gaseous SbH(iPr)2, name: hydridodiisopropylantimony
functional: ωB97X-D3(BJ)
center-to-ligand Sb-H separation: 1.711 Å
center-to-ligand Sb-C separation: 2.157 Å
C–Sb–C interatomic angle: 98 degrees
narrowest C–Sb–H angle: 94 degrees
largest C–Sb–H bond angle: 95 degrees

amorphous indium gallium zinc oxide with an atomic ratio of In:Ga:Zn = 2:1:3, Zn atom (bonded to 4 O; 3.84 Å from the defect) at an O vacancy holding one H (charge -1; as H on metal; the missing O was bonded to 3 In and 1 Zn; nearest metals In at 2.0 Å, In at 2.1 Å, Zn at 2.4 Å, Zn at 3.2 Å and Zn at 3.2 Å)
functional: LAK on r2SCAN geometries
remark: such values missed their lab check; a learned potential made the glass; it may ionize in a larger cell; metals trap two of the electrons, and in HSE06 such forms are almost never as stable as charge +1; includes a lasting rearrangement of the glass
⁶⁷Zn quadrupolar coupling constant C_Q: 22.2 MHz

a-InGaO (In:Ga = 2:1), O atom (bonded to 2 In and 1 Ga; 3.06 Å from the defect) at an O vacancy holding one H (charge -1; as H on metal; the missing O was bonded to 2 In and 1 Ga; nearest metals Ga at 1.9 Å, In at 2.1 Å, In at 2.3 Å, In at 3.2 Å and Ga at 3.3 Å)
functional: r2SCAN
remark: such values missed their lab check; a learned potential made the glass; metals trap two of the electrons, and in HSE06 such forms are almost never as stable as charge +1
C_Q(¹⁷O): 3.97 MHz
η (EFG): 0.28

unsupported (100) nanosheet comprising 6 cationic layers of antipolar Pbca-HfO2, indexed in a 10.0 × 5.2 × 5.0 Å basis, double-sided NH3 adsorption, 2 per side per 26 Å² cell
functional: one-shot HSE06 on r2SCAN+rVV10 orbitals and geometries
remark: not checked against measurements; the bare film is only metastable; sensitive to the arrangement of H
ΔIP vs. bare film (bulk VBM reference, mean of both surfaces): -3.35 eV

aqueous cleavage of the Si-O bond of Si-OH at a corner of the cube Si8O12, whose other corners bear H (a cluster model of SiO2) by water (helped by H3PO4), with 3 extra explicit water molecules and 1 M etchant, via an associative route
functional: ωB97M-V/C-PCM//B3LYP-D4
remark: this method missed its lab check
Δ‡G at 25 °C (greatest increase from the reactants or any preceding local minimum): 87.7 kJ/mol
base-10 logarithm of the per-bond Eyring rate in s⁻¹ at 25 °C and an etchant concentration of 1 mol L⁻¹: -2.6

amorphous In-Zn oxide (In:Zn = 1:1), O atom (bonded to 3 In; 3.16 Å from the defect) at interstitial H (charge -1; as a hydroxyl; nearest metals Zn at 2.5 Å, Zn at 2.5 Å, In at 2.6 Å, In at 2.9 Å and In at 3.1 Å)
functional: r2SCAN
remark: such values missed their lab check; a learned potential made the glass; it may ionize in a larger cell; metals trap two of the electrons, and in HSE06 such forms are almost never as stable as charge +1; includes a lasting rearrangement of the glass
C_Q(¹⁷O): 4.60 MHz
η (EFG): 0.55

gaseous SiHMe(OEt)2, name: diethoxy(methyl)silane (DEMS)
functional: G0W0@ωB97X-D3(BJ)//ωB97X-D3(BJ)
remark: not checked against measurements
E_B of occupied level 15 (numbered from the HOMO, degenerate levels grouped): 20.6 eV
E_B of occupied level 16 (numbered from the HOMO, degenerate levels grouped): 22.6 eV
E_B of occupied level 17 (numbered from the HOMO, degenerate levels grouped): 24.2 eV
E_B of occupied level 18 (numbered from the HOMO, degenerate levels grouped): 31.0 eV

(10-10) α-quartz SiO2 bearing 7.6 vicinal OH groups per nm², etch step (*O)2SiF2 + Cl2(g) → (*O)SiClF2 + *OCl (Cl2 breaking the Si-O back bond; once the site has reacted with 1 HF), supercell cross-section 1.31 nm²
functional: r2SCAN+rVV10
r(Si–Cl) (newly formed bond, product): 2.04 Å
r(O–Cl) (newly formed bond, product): 1.70 Å